compound & symmetry & system & theory & remark & result \\
\hline
ZnO & Imm2 & N substituting for O, under -4.5% of biaxial strain in the (110) plane, 25% N & LDA (VWN) & doubtful & net spin moment of the cell 0.001 μB; largest spin moment on one atom 0.000 μB \\
AlGaAs2 & Cm & neutral As vacancy (site 4 of 4), 36-atom cell & r²SCAN & doubtful & net spin moment of the cell 0.988 μB \\
ordered KTa0.5Nb0.5O3 & Fm-3m & neutral potassium monovacancy, 40-atom cell & GGA-PBEsol & doubtful & net spin moment of the cell 0.015 μB; largest spin moment on one atom 0.001 μB \\
Ba2CaWO6 (barium calcium tungsten oxide) & I4/m & neutral oxygen monovacancy (6-fold site), 30-atom cell & r²SCAN & doubtful & net spin moment of the cell 0.224 μB; largest spin moment on one atom 0.021 μB \\
Zn5Mg2O7 & R3m & copper replacing zinc (site 5 of 5), 1 in 15 & vdW-DF-cx & - & net spin moment of the cell 1 μB; largest spin moment on one atom 0.539 μB \\
ordered MoS0.75Se0.75Te0.5 & P3m1 & antimony replacing molybdenum (site 2 of 4), 8.33% Sb & optB88-vdW & doubtful: the moment doesn't fit the electron count, so bands are partly filled on this k-mesh & net spin moment of the cell 0.638 μB; largest spin moment on one atom 0.250 μB \\
Li3SbTe4 & P-43m & P substituting for Te, 1 in 16 & GGA-PBEsol & - & net spin moment of the cell 1 μB; largest spin moment on one atom 0.213 μB \\
Ga3AlS6 & R3 & Sn substituting for Ga (site 2 of 3), 1 in 9 & GGA-PBE & doubtful & net spin moment of the cell 0.262 μB; largest spin moment on one atom 0.055 μB \\
β-HGaO2 & Pmn21 & magnesium replacing gallium, 1 in 8 & GGA-PBEsol & - & net spin moment of the cell 0.999 μB; largest spin moment on one atom 0.145 μB \\
Ga6P5As & P3m1 & neutral phosphorus monovacancy (site 2 of 5), 36-atom cell & r²SCAN & doubtful & net spin moment of the cell 0.250 μB; largest spin moment on one atom 0.022 μB \\
Zn3SSe2 & P3m1 & arsenic replacing sulfur, 1 in 4 & GGA-PBEsol & doubtful & net spin moment of the cell 0.261 μB; largest spin moment on one atom 0.044 μB \\
Y3AlN4 & R-3m & C substituting for N (next to 6 Y), 1 in 16 & r²SCAN & doubtful & net spin moment of the cell 0.948 μB; largest spin moment on one atom 0.449 μB \\